{"compound": "Si2H6 adsorbed on Ir(211) precovered with 1.6 hfac per nm²", "system": "1.82 nm² cell, hfac: hexafluoroacetylacetonate", "method": "rev-vdW-DF2", "remark": "it may split as it lands", "longest Si-H bond length within the adsorbate [Å]": 1.50, "Si-Si bond length within the adsorbate [Å]": 2.35}
{"compound": "Zn on the Al site at the CSL interface between Al-terminated θ-CuAl2(001) and TiN(001)", "system": "one solute atom per 0.72 nm², with TiN strained 0.3% and 0.3% to fit a 1:4 surface-cell match at 0° rotation", "method": "RPBE", "remark": "not checked against measurements; an idealized interface, with no sites tried inside the TiN", "segregation energy from a substitutional site in bulk CuAl2 (negative if bound) (most stable site) [eV]": 0.00}
{"compound": "amorphous oxide of In and Ga in the atomic ratio 1:1", "system": "Ga atom (bonded to 4 O; 3.71 Å from the defect) at an O vacancy (charge 0; the missing O was bonded to 1 In and 2 Ga; nearest metals Ga at 1.4 Å, In at 1.9 Å, Ga at 2.2 Å, In at 3.6 Å and Ga at 3.7 Å)", "method": "r2SCAN", "remark": "such values missed their lab check; a learned potential made the glass", "quadrupole coupling C_Q of ⁷¹Ga [MHz]": 33.1, "field-gradient asymmetry η": 0.21}
{"compound": "adsorbate-free Si0.75Ge0.25(001)-2×1", "system": "band of the antisymmetric deformation of GeH3 bonded to Si (2 modes per cell) at the reacting site after the step GeH4(g) → GeH3* + H* (at the two atoms of one dimer (bare Si and bare Si)), 2.4 nm² supercell", "method": "r2SCAN+rVV10", "remark": "not checked against measurements; the product may have lower forms", "infrared intensity (per cell, field normal to the surface) [km/mol]": 2.4}
{"compound": "monoclinic ZrO2", "space_group": "P21/c", "system": "strontium–vacancy defect pair (Sr_Zr–V_O), charge -1, spin 1/2, on the O site with 3 Zr at a mean 2.09 Å, about C1 symmetry, nucleus: Zr with 6 O at 2.00 to 2.28 Å, 3.59 Å from the atom with the most spin", "method": "DD-PBE0 on HSE06 geometries", "net spin on the atom (in its Voronoi cell) [electrons]": 0.233}
{"compound": "fluorinated monoclinic HfO2(-111), with 18.3 F per nm²", "system": "reaction Hf(OiPr)3* + F* → Hf vacancy + HfF(OiPr)3(g) at a top Hf atom (originally bonded to 6 F; already out on the surface, 6.3 Å from its lattice site), in a rebuilt form of the surface, 1.31 nm² cell", "method": "RPBE//r2SCAN+rVV10", "remark": "not checked against measurements; includes a rearrangement of the surface; the surface has many rebuilt forms, and lower ones may exist; the surface is metastable, as it has a lower form", "desorption energy of the etch product [eV]": -0.18}
{"compound": "melt-quenched amorphous InGaZnO4 (quench rate 3 K/ps)", "system": "In atom (bonded to 5 O and 1 H; to 6 O without the defect; 1.94 Å from the defect) at an O vacancy holding one H (charge +1; as H on metal; the missing O was bonded to 2 In and 2 Zn; nearest metals Zn at 1.9 Å, In at 2.0 Å, Zn at 2.3 Å, In at 2.4 Å and Ga at 3.4 Å)", "method": "LAK on r2SCAN geometries", "remark": "such values missed their lab check, which had only other elements; a learned potential made the glass", "quadrupole coupling C_Q of ¹¹⁵In [MHz]": 182}
{"compound": "α-cristobalite SiO2(101) surface with 4.9 NH2 groups per nm²", "system": "etch step (*O)3Si(NH2) + HF(g) → (*O)2SiF(NH2) + *OH (HF breaking the Si-O back bond), 1.63 nm² supercell", "method": "RPBE//r2SCAN+rVV10", "remark": "r2SCAN+rVV10 missed its lab check on barriers; a higher saddle may lie on the way; the saddle covers only a later part of the step; the surface is metastable, as it has a lower form", "activation barrier (from the adsorbed state) [eV]": 1.52, "transition-state energy (relative to the separated reactants) [eV]": 1.09}
{"compound": "reaction of adsorbed Zn(C2H5) with adsorbed WOF4 to form adsorbed Zn(C2H5)F and WOF3 on W(110)", "method": "harmonic transition-state theory on rev-vdW-DF2", "remark": "this method missed its lab check on barriers; an adsorbate has partly split; a lower path, on which other bonds change too, may exist; only an estimate, as no saddle converged", "log10 of the backward rate constant in s⁻¹ (300 °C, per site at unit coverages)": -2.4}
{"compound": "Ge(111) terminated with one F per outermost Ge atom", "system": "etch step (*Ge)2GeF2 + HCl(g) → (*Ge)GeClF2 + *GeH (HCl breaking the Ge-Ge back bond; once the site has reacted with 1 F2), surface unit cell of 1.25 nm²", "method": "RPBE//r2SCAN+rVV10", "remark": "r2SCAN+rVV10 missed its lab check on barriers; an adsorbed atom starts beneath the surface; other bonds change too", "activation barrier (from the adsorbed state) [eV]": 0.85, "transition-state energy (relative to the separated reactants) [eV]": 1.04, "reverse barrier [eV]": 0.58, "overall barrier (largest rise from any state to a later one) [eV]": 1.04}
{"compound": "reaction Sc(N(CH3)2)3* → Sc(N(CH3)2)2* + N(CH3)2* on Sc/Si-terminated ScSi(010) (axes c < a < b)", "method": "harmonic transition-state theory on rev-vdW-DF2", "remark": "this method missed its lab check on barriers", "log10 of the forward rate constant in s⁻¹ (200 °C)": 3.4, "log10 of the forward rate constant in s⁻¹ (300 °C)": 5.1, "log10 of the forward rate constant in s⁻¹ (400 °C)": 6.3, "log10 of the backward rate constant in s⁻¹ (300 °C, per site at unit coverages)": 11.7, "log10 of the reaction probability per collision from the gas (300 °C)": 0.0}
{"compound": "reaction 9 ZrSi2(s) + Zr(N(CH3)2)3Cp(g) → 7 ZrSi(s) + 11 SiC(s) + 3 ZrN(s) + 23/2 H2(g)", "method": "r2SCAN+rVV10//rev-vdW-DF2", "remark": "this method missed its lab check, putting depositions too far uphill", "electronic reaction energy [eV]": -9.40, "reaction free energy with each gas at 1 bar (200 °C) [eV]": -16.69, "reaction free energy with each gas at 1 bar (300 °C) [eV]": -17.68, "reaction free energy with each gas at 1 bar (400 °C) [eV]": -18.70}
{"compound": "second intermediate in the aqueous cleavage of the Si-Si bond of SiH3-SiH3 (a cluster model of silicon) by HF2⁻", "system": "2 further explicit waters, etchant at 1 mol/L, associative path; at this point: with the bond broken and a new group on the center", "method": "B3LYP-D4/C-PCM", "Si-Si distance (bond to the leaving group) [Å]": 4.128, "Si-F distance (new bond) [Å]": 1.649, "angle between the new bond and the bond to the leaving group [degrees]": 81}
{"compound": "the second transition state in the aqueous oxidation of the Si-H bond of SiF3-H by H2O2 with NH3", "system": "3 further explicit waters, etchant at 1 mol/L, its parts already together, multistep oxidation; at this point: Si-O forms", "method": "ωB97M-V/SMD//B3LYP-D4", "Si-H Wiberg bond order (bond to the leaving group)": 0.81, "intrinsic atomic orbital charge on the central Si [e]": 1.74, "intrinsic atomic orbital charge on the leaving H [e]": -0.27, "Si-O Wiberg bond order (forming bond)": 0.09}
{"compound": "m-HfO2", "system": "aluminum–tungsten defect pair (Al_Hf–W_Hf), charge -2, spin 3/2, about C1 symmetry, nucleus: W with 6 O at 2.02 to 2.23 Å, part of the defect and with the most spin", "method": "PBEsol on HSE06 geometries", "remark": "transition-metal guests' couplings missed their lab check; much of the isotropic part may be the PAW potential's error; the PAW potential made test molecules' isotropic parts too large; the orbital term is left out, and may be large; the isotropic part lacks core polarization", "isotropic ¹⁸³W hyperfine coupling a [MHz]": -91.4}
{"compound": "CH3CO adsorbate on delta-Ni2Si(100) indexed with b < a < c, Ni termination, precovered with Si at 15.3 nm⁻²", "system": "1.05 nm² surface supercell", "method": "rev-vdW-DF2", "remark": "the surface itself rearranges", "shortest bond from adsorbate C to surface Si [Å]": 1.94, "shortest bond from adsorbate O to surface Si [Å]": 1.67, "C-H bond length within the adsorbate [Å]": 1.10, "C-C bond length within the adsorbate [Å]": 1.52, "C-O bond length within the adsorbate [Å]": 1.43}
{"compound": "CoSi", "space_group": "P213", "system": "freestanding 0.76-nm-thick (111)-oriented thin film, 12-layer film with dissimilar terminations: Co on top, cut 0.71 Å above the Si layer below it, 3 F/nm² adsorbed as an ordered layer on the top surface", "method": "r2SCAN", "remark": "magnetic here, unlike the bulk, perhaps spuriously", "height of F above the film's highest atom [Å]": 1.37, "shortest distance from adsorbed F to Si [Å]": 1.64}
{"compound": "Si3Ge (P-4m2) with Mn on 6.25% of the Ge sites (7.5×10²⁰ cm⁻³)", "system": "ordered alloy, periodic array of neutral dopants, at the undoped r2SCAN lattice, no spin-orbit coupling", "method": "r2SCAN", "remark": "not checked against measurements", "shift on doping of the lowest level into which the conduction band edge splits (minority spin) [eV]": -0.023, "spectral weight of the lowest level into which the conduction band edge splits (minority spin) [%]": 66, "shift on doping of the second-lowest level into which the conduction band edge splits (minority spin) [eV]": 0.305, "spectral weight of the second-lowest level into which the conduction band edge splits (minority spin) [%]": 25}
{"compound": "gaseous ReMe3", "system": "name: trimethylrhenium", "method": "binary-encounter-Bethe (BEB) theory on G0W0 levels//ωB97X-D3(BJ)", "remark": "not checked against measurements", "total electron-impact ionization cross section at 8 eV [Å²]": 0.513, "total electron-impact ionization cross section at 10 eV [Å²]": 1.51, "total electron-impact ionization cross section at 12 eV [Å²]": 2.69, "total electron-impact ionization cross section at 15 eV [Å²]": 4.94, "total electron-impact ionization cross section at 20 eV [Å²]": 9.08, "total electron-impact ionization cross section at 30 eV [Å²]": 14.3}
{"compound": "SiO2/Si0.75Ge0.25(001) stack with the Si0.75Ge0.25 coherently strained to silicon", "system": "Si atom (bonded to 3 Si at 2.32 to 2.37 Å and 1 Ge at 2.41 Å; 3.9 Å from the defect's centre; 6.3 Å into the Si0.75Ge0.25 from the interface) at a Ge vacancy (charge -2; 6.3 Å into the Si0.75Ge0.25 from the interface) in a stack", "method": "r2SCAN ΔSCF on HSE06 geometries", "remark": "atoms' shifts narrowly missed their lab check; one small model of the interface; the alloy is an ordered stand-in; the frozen core made Si's shifts 12% too large in test molecules", "core-level Si 2p binding-energy shift (relative to the same atom without the defect) [eV]": -0.82}
{"compound": "cubic Y2O3", "space_group": "Ia-3", "system": "titanium atom occupying an yttrium lattice site, at the Y site with 6 O neighbors (average distance 2.28 Å), spin moment 1 μB in the 0 charge state and 2 μB in the -1 charge state", "method": "DD-r2SCAN", "remark": "the host also self-traps holes; such values missed their lab check", "vertical emission energy if radiative (hole capture at charge -1) [eV]": 4.48}
{"compound": "amorphous oxide of In and Ga in the atomic ratio 1:2", "system": "In atom (bonded to 5 O; 3.58 Å from the defect) at an O vacancy holding one H (charge +1; as H on metal; the missing O was bonded to 2 In and 2 Ga; nearest metals Ga at 1.9 Å, In at 2.1 Å, In at 2.3 Å, Ga at 2.5 Å and Ga at 3.7 Å)", "method": "r2SCAN", "remark": "not checked against measurements; a learned potential made the glass; the structure isn't a minimum in HSE06; without the cell's charged background, about 0.2 eV higher per unit of positive charge; with the core hole its sign may differ", "initial-state In 1s binding-energy shift (relative to its element's mean in the defect-free film) [eV]": 0.48, "initial-state In 1s binding-energy shift (relative to the same atom without the defect) [eV]": 0.04}
{"compound": "clean wurtzite ZnO(10-10) slab", "system": "ordered monolayer of the carboxylic acid C12H25NO2 (R-COOH → RCOO* + H*, R = 11-aminoundecyl, H* on a surface anion)", "method": "optB88-vdW on rev-vdW-DF2 geometries", "remark": "not checked against measurements; a small difference, which magnifies errors", "reaction energy per added molecule (on going from 2.98 to 3.98 per nm², negative if favourable) [eV]": -2.8, "reaction energy per added molecule (on going from 3.98 to 4.47 per nm², negative if favourable) [eV]": -2.9}
{"compound": "gaseous NiCl2(tmeda)⁻", "system": "doublet, rearranged, anion of: dichloro(tetramethylethylenediamine)nickel", "method": "ωB97X-D3(BJ)", "zero-point energy [eV]": 6.207}
{"compound": "NbSi2", "space_group": "P6222", "system": "germanium diffusion by exchange with a vacancy, substituting for Si, as a complex with a vacant Si site", "method": "r2SCAN", "Bader charge of Ge (in the lowest state) [e]": -0.50, "magnetic moment of Ge (in the lowest state) [μB]": 0, "relaxation volume (in the lowest state) [Å³]": 1.0, "shortest Ge-Nb distance (in the lowest state) [Å]": 2.61, "shortest Ge-Si distance (in the lowest state) [Å]": 2.63}
{"compound": "amorphous Ga-Zn oxide (Ga:Zn = 5:1)", "system": "Ga atom (bonded to 4 O; to 5 O without the defect; 2.13 Å from the defect) at an O vacancy holding one H (charge +1; as H on metal; the missing O was bonded to 3 Ga; nearest metals Ga at 1.9 Å, Ga at 2.0 Å, Ga at 2.1 Å, Ga at 3.0 Å and Ga at 3.5 Å)", "method": "LAK on r2SCAN geometries", "remark": "such values missed their lab check; a learned potential made the glass", "quadrupole coupling C_Q of ⁷¹Ga [MHz]": -22.1}
{"compound": "In-Ga-Zn oxide (amorphous, 1:3:6 metal atomic ratio)", "system": "O atom (bonded to 1 Ga and 3 Zn; 3.36 Å from the defect) at interstitial H (charge -1; as H on metal; nearest metals Zn at 1.6 Å, Zn at 1.7 Å, Zn at 2.8 Å, Zn at 2.8 Å and Ga at 2.9 Å)", "method": "r2SCAN", "remark": "such values missed their lab check; a learned potential made the glass; usually not the lowest form at this charge; includes a lasting rearrangement of the glass", "quadrupole coupling C_Q of ¹⁷O [MHz]": 1.87, "field-gradient asymmetry η": 0.78}
{"compound": "cubic La2O3", "space_group": "Ia-3", "system": "interstitial Ru, with the pure elements as reservoirs", "method": "HSE06", "remark": "a lower state may be missing; a hybrid suits this metal reservoir poorly; not checked against measurements", "formation energy with Fermi level in mid gap [eV]": 1.90, "most stable charge with Fermi level in mid gap [e]": 2, "formation energy with Fermi level at valence band top (charge +4) [eV]": -5.98, "formation energy with Fermi level at valence band top (charge +3) [eV]": -4.86, "formation energy with Fermi level at valence band top (charge +2) [eV]": -3.04, "formation energy with Fermi level at valence band top (charge +1) [eV]": 0.27}
{"compound": "O diffusion along the Σ11 (332)[1-10] symmetric tilt grain boundary in bcc Mo", "method": "RPBE", "remark": "the same calculation in r2SCAN missed its lab check", "energy of the substitutional O above the most stable state of O there [eV]": 1.37, "energy of the interstitial O above the most stable state of O there [eV]": 0.00}
{"compound": "thermal ALD of Cu on Cu(111) from Cu(P(CH3)3)Cp, then H2O2", "system": "doses: 10 Pa for 2 s then 100 Pa for 10 s, with 5 s purges", "method": "a mean-field microkinetic model on optB88-vdW//rev-vdW-DF2 (worse than guessing on published processes)", "remark": "this model missed its lab check; the precursor already loosens a ligand as it lands; the model has no sink for the precursor's carbon, so any that stays limits growth; saturation is unsure, as dense layers rebuild the surface; self-limited growth", "net Cu growth per cycle (300 °C) [atoms/nm²]": 4.9, "net Cu growth per cycle (400 °C) [atoms/nm²]": 5.5}
{"compound": "(001)-cut slab of θ-Al2O3 (C2/m) with 6 cationic layers and vacuum on both sides", "system": "11.8 × 2.9 × 5.6 Å cell setting, bare surfaces, lateral lattice parameters relaxed, areas from the unrelaxed slab", "method": "one-shot HSE06 on r2SCAN+rVV10 orbitals and geometries", "remark": "not checked against measurements", "surface energy (mean of both faces) [J/m²]": 1.87}
{"compound": "β-Si3N4", "system": "rhodium atom occupying a silicon lattice site, charge -1, spin 1, about C1 symmetry, nucleus: Si with 4 N at 1.66 to 1.76 Å, 2.91 Å from the atom with the most spin", "method": "HSE06", "remark": "the isotropic part lacks core polarization", "isotropic ²⁹Si hyperfine coupling a [MHz]": -3.77, "axial ²⁹Si hyperfine coupling b (A∥ = a + 2b) [MHz]": 0.51}